Computed values

In₃Ni₂ [P3̄m1], (0001) slab, film 21.1 angstroms in thickness / GGA-PBE (remark: doubtful: it includes the strain energy of another functional's geometry) / surface energy: 1.1 J/m2
Sb₂SeTe₂ [R3m], neutral Te-on-Sb antisite (next to 6 Te), relative to the pure elements, supercell of 35 atoms / PBE+D3(BJ) / formation energy: 0.9 eV